Computed values

## MoNbS4 (P-6m2), lattice parameters set to MoReS4 values
r2SCAN meta-GGA results
theoretical energy gap: 0.0 eV